RPA+ on r2SCAN's orbitals gives Zn migration by the vacancy mechanism in AlAs (zinc-blende, on Al's site, paired with a vacancy of Al, charge -4) (remark: The guest and the vacancy have formal charges of one sign, so they may repel, and be kept together only by the definition; this method missed its lab check) a barrier to long-range migration in 3D of 1.79 eV.
r2SCAN gives He migration by the interstitial mechanism in AlN (P63mc) (wurtzite, charge 0) a migration barrier Em in the [0 0 1] direction of 1.76 eV and an upper limit on E_mig for 3D diffusion of 2.12 eV.
HSE06 predicts that interstitial silicon diffusion in zinc telluride (q = 0) has an E_mig for 3D diffusion of 0.64 eV.
r2SCAN on a learned potential's paths gives vacancy-mediated oxygen self-diffusion in cubic perovskite BaNbO3 (Pm-3m) (path: the easiest) a migration energy barrier of 2.11 eV.
RPA+ on HSE06's orbitals predicts that vacancy-mediated strontium self-diffusion in rock-salt strontium sulphide (q = -2) (remark: not checked against measurements) has an Em (shortest jump, 4.27 Å) of 1.97 eV.
r2SCAN gives oxygen-vacancy-assisted migration of oxygen-site carbon in β-gallium(III) oxide (C2/m) (q = 0) a migration barrier Em in the [0 1 0] direction of 2.73 eV, an energy of the highest saddle point for an impurity jump of 2.03 eV, a (2 0 -1) in-plane migration barrier (upper bound) of 3.00 eV and an upper limit on E_mig for 3D diffusion of 3.03 eV.
RPA+ on HSE06's orbitals predicts that interstitial argon diffusion in orthorhombic disilicon dinitride oxide (q = 0) (remark: this method missed its lab check) has an activation energy for migration along [0 0 1] of 0.80 eV.
CCSD(T) embedded in RPA+ predicts that interstitial potassium diffusion in zinc-blende boron nitride (q = +1) (remark: The program warned of close_contact; this method missed its lab check) has a barrier to long-range migration in 3D of 1.47 eV.
r2SCAN predicts that F migration by the interstitial mechanism in Al2O3 (R-3c) (corundum, charge +1) (remark: At the highest saddle the closed shell isn't the lowest electronic state) has an energy barrier for migration within the (0 0 1) plane of 2.00 eV and an upper limit on E_mig for 3D diffusion of 2.33 eV.
HSE06 gives interstitial titanium diffusion in monoclinic zirconium dioxide (P2_1/c) (q = +2) (remark: If the spin changes on the way, to 2 unpaired electrons, the barrier in HSE06 could be as low as 2.35 eV) a migration barrier Em in the [1 0 1] direction of 2.53 eV.
r2SCAN gives interstitial silver diffusion in monoclinic hafnia (q = +2, unpaired electrons: 1) (remark: this method missed its lab check) a (1 0 0) in-plane migration barrier of 2.83 eV.
r2SCAN predicts that P migration by the interstitial mechanism in HfSiO4 (zircon-type, charge -1) (remark: this method missed its lab check) has an activation energy for migration along [0 0 1] of 0.94 eV.